| Formula | Symmetry | Case | Theory | Remark | Result |
|---|---|---|---|---|---|
| La-doped polar orthorhombic ZrO₂ (Pca2₁) with La on 6.25% of cation sites and charge-compensating vacancies on 1.56% of O sites | - | clamped to the polar phase's (001) plane at -3% biaxial strain, in its own lowest orientation, one quasi-random Zr30La2O63 cell | r2SCAN+rVV10 | - | effective coordination number of La 6.4; average bond length of La 2.387 Å; effective coordination number of Zr 6.6; average bond length of Zr 2.136 Å; effective coordination number of O 3.3; average bond length of O 2.139 Å |
| reaction Ru(hfac)2(CO)2(g) + 11 HCHO(g) → Ru(s) + 3 C2H4(g) + 17 CO(g) + 12 HF(g) | - | hfac: hexafluoroacetylacetonate | RPBE//rev-vdW-DF2 | this method missed its lab check, putting depositions too far uphill | ΔE_rxn (electronic) 0.70 eV; ΔG at 200 °C with each gas at 1 bar -15.01 eV; ΔG at 300 °C with each gas at 1 bar -18.06 eV; ΔG at 400 °C with each gas at 1 bar -21.10 eV |
| the aqueous oxidation of the Si-H bond of Si(SiH3)3-H (a cluster model of silicon) by HO2⁻ | - | 4 further explicit waters, etchant at 1 mol/L, multistep oxidation | LC-ωPBE-D3(BJ)/SMD//B3LYP-D4 | this method missed its lab check | maximum Gibbs energy rise from the reactants or any minimum to a later transition state at 25 °C 122.8 kJ/mol; per-bond log10 TST rate (rate in s⁻¹) for 1 M etchant at T = 25 °C -8.7 |
| rutile-type TiO₂(110) slab with 3.5 HBr per nm² adsorbed on its originally bare surface | - | 1.15 nm² cell | r2SCAN+rVV10 | a rebuilt layer, which a real surface needn't reach; from a provisional projection; sensitive to the slab's thickness | initial-state average ICOHP of the back bonds to O left unbroken, for surface Ti that gains 1 added Br neighbours -4.26 eV |
| SiI₃CH₃(ads) → SiI₂CH₃(ads) + I(ads) on C54-TiSi₂(131) (Si/Ti termination, a < b < c) | - | - | rev-vdW-DF2 | it probably has a faster way to split; further bonds break past the saddle | Si–I distance in the transition state, breaking bond 3.17 Å; magnitude of the imaginary vibrational wavenumber at the saddle point, slab kept rigid 34 cm⁻¹; q_Bader(ads) at the TS -1.01 e; ZPE correction to the forward barrier 0.00 eV |
| Ga-Zn-O in the amorphous phase (Ga:Zn at. ratio 5:1) | - | O atom (bonded to 3 Ga; 3.53 Å from the defect) (the higher in coupling of 2 such) at interstitial H (charge -1; as a hydroxyl; nearest metals Ga at 2.4 Å, Ga at 2.6 Å, Ga at 2.7 Å, Zn at 3.0 Å and Ga at 3.2 Å) | LAK on r2SCAN geometries | such values missed their lab check; a learned potential made the glass; metals trap two of the electrons | electric quadrupole coupling constant C_Q of the O-17 nucleus 6.23 MHz |
| aqueous cleavage of the Si-O bond of SiH2(SiH3)-OH (a cluster model of silicon) by water (helped by H3PO4) | - | 3 further explicit waters, etchant at 1 mol/L, associative path | ωB97M-V/C-PCM//B3LYP-D4 | this method missed its lab check; in ωB97M-V/SMD it lies below a neighboring minimum, so is no barrier from that side | G(TS1) − G(separated reactants) for Si–O bond formation with H transfer at 25 °C 57.5 kJ/mol |
| gallium antimonide | F4̄3m | Cu interstitial at the Sb-core 30° Shockley partial dislocation, Burgers vector 1/6⟨112⟩, line along ⟨110⟩, glide plane (111), core structure: glide set, with its core atoms paired along the line, one defect per 17.3 Å of line | HSE06 on r2SCAN geometries | not checked against measurements; an electronic state is unsure | ground-state charge of the core-segregated defect with EF at the middle of the band gap -1 e; thermodynamically stable defect charge state in bulk, midgap Fermi level 1 e; charge transition level ε(+1/-1) in the bulk, relative to the VBM 0.69 eV |
| stack of ZrO₂ (monoclinic, (010) orientation) between TiN(001) electrodes with its oxygen content raised by 5.5 atoms/nm² | - | O atom (bonded to 1 Ti at 1.92 Å and 2 Zr at 2.02 to 2.27 Å; 2.8 Å from the defect's centre; 2.1 Å into the monoclinic ZrO2(010) from the electrode's outer plane) at C on N's site (in the electrode's outer plane) in a stack | PBEsol ΔSCF on r2SCAN geometries | atoms' shifts narrowly missed their lab check; one small model of the interface | O 1s binding energy shift with respect to the same atom without the defect -0.06 eV; O 1s chemical shift due to initial-state effects, relative to the same atom in the defect-free system -0.11 eV; final-state (screening) contribution to the O 1s binding energy shift relative to the same atom in the defect-free structure 0.05 eV |
| free-standing fluorite (Fm-3m) CeO₂(100) slab with 6 cation layers | - | in-plane lattice relaxed, with areas as cut, bare | one-shot HSE06 on r2SCAN+rVV10 orbitals and geometries | not checked against measurements; one-shot gaps come out too wide in this compound; the k-mesh can miss a band edge | electron affinity referenced to the mean vacuum level of the two surfaces 3.82 eV; calculated bandgap (counting any surface states) 4.24 eV |
| zinc telluride | - | chromium interstitial | DD-RSH-CAM | a lower state may be missing; the guest may have taken a host atom's site; spin-orbit coupling matters here, and is left out; less sure for a partly filled d or f shell; a charge may not be stable; this method missed its lab check | (−/0) defect level above the top of the valence band 2.53 eV; (−/0) defect level below the bottom of the conduction band 0.27 eV |
| Ge(110) surface covered with adsorbed hydrogen | - | reaction GeH3SiH3(g) + H* → SiH3* + GeH4(g) (exchange with a surface group; the two bonds swap partners) at a surface Ge atom, 1.36 nm² cell | r2SCAN+rVV10 | not checked against measurements | adsorption energy of the reactant before it reacts (negative values mean binding) -0.22 eV; ΔE_rxn from the separated reactants to the separated products -0.21 eV; product-complex energy relative to the separated reactants (products adsorbed, not yet desorbed) -0.37 eV; desorption energy of the gaseous product 0.16 eV |
| amorphous In-Ga-Zn oxide (In:Ga:Zn = 1:3:6) | - | O atom (bonded to 4 Zn at 1.93 to 2.06 Å), defect-free, quenched sample 8 | HSE06 on r2SCAN geometries | such values missed their lab check; a learned potential made the glass | electric quadrupole coupling constant C_Q of the O-17 nucleus 1.97 MHz |
| C₂H₅(ad) on a Rh(111) slab preloaded with 1.9 acac ligands per nm² | - | 1.57 nm² cell, acac: acetylacetonate | rev-vdW-DF2 | - | minimum adsorbate–surface C–Rh distance 2.10 Å; longest intra-adsorbate C-H bond length 1.11 Å; C–C bond distance in the adsorbate 1.52 Å |
| alpha-arsenic tritelluride | - | arsenic-site bismuth, on the 4i site with 3 Te neighbours at a mean 2.67 Å | r2SCAN+rVV10 with HSE06 band edges | this method missed its lab check | only stable charge state q 0.00 e |
| transition state of the gas-phase insertion MoCp2Cl2 + SiH2 → Mo(SiH2Cl)Cp2Cl | - | singlet path | ωB97X-D3(BJ) | spin-contaminated | absolute frequency of the imaginary mode 1703 cm⁻¹; Hirshfeld group charge Q of the atoms originating from the first reactant 0.25 e; magnitude of the net spin population on the first reactant's atoms 0.27 |